monoclinic Li4YOsO6 [C2] was studied in r2SCAN meta-GGA, where its mean electron effective mass equals 8.40 electron masses.